A Ga atom (with a share of the trapped electrons; neighbours O at 1.86, 1.95 and 1.96 Å; nearest metal Zn at 2.80 Å; 3.11 Å from the defect) at an O vacancy holding one H (charge -1; as H on metal; the missing O was bonded to 2 Ga and 1 Zn; nearest metals Ga at 1.9 Å, Zn at 2.5 Å, Ga at 2.9 Å, Ga at 3.1 Å and In at 3.6 Å) in InGaZnO4 in the amorphous state was studied in r2SCAN (remark: such values missed their lab check; a learned potential made the glass; metals trap two of the electrons, and in HSE06 such forms are almost never as stable as charge +1; includes a lasting rearrangement of the glass; the sign means little, as η is near 1), where its ⁷¹Ga QCC (C_Q) equals -13.9 MHz and its quadrupolar asymmetry parameter ηQ equals 0.97.